DFT results

| formula | case | functional | remark | Ru 3d5/2 CLS relative to the substrate component [eV] | initial-state Ru 3d5/2 chemical shift referenced to the substrate signal [eV] | core-hole screening contribution to the Ru 3d5/2 BE shift relative to the substrate signal [eV] |
|---|---|---|---|---|---|---|
| RuAl(110) (clean surface) | surface Ru atom (bonded to 6 Al and 4 Ru, and to C of the adsorbate; 0.1 Å above the adsorbate-free surface's top heavy atom; one of 2 alike) beside reacted Mo(CO)6 (split into C5MoO5 (on Al and Ru) and CO (on Al and Ru)), at a coverage of 1.00/nm² | r2SCAN ΔSCF on r2SCAN+rVV10 geometries | its lab check passed, but had no case like this; other products may be lower | 0.04 | 0.04 | 0.00 |